Calculated properties

| Formula | Space group | Case | Method | Electron effective mass m* [mₑ] |
|---|---|---|---|---|
| Y3TlZnAs2P2 | Cmm2, #35 | - | GLLB-SC | 0.71 |
| RbKPtCl6 | F-43m, #216 | - | SCAN | 0.68 |
| MgCdHgTe3 | Imm2, #44 | - | r2SCAN meta-GGA | 0.10 |
| SnGe2N4 | P21/m, #11 | - | r2SCAN meta-GGA | 0.20 |
| ScIn3Ga2Al2O12 | R3 | - | PW91 | 0.26 |
| Bi3Sb3Se5S4 | - | two-dimensional crystal | LAK | 0.17 |
| Ti2N2O | Cmc21, #36 | - | DFT (PBEsol) | 0.91 |
| Zr2PbSiO8 | I-4m2, #119 | - | DFT (PBEsol) | 0.73 |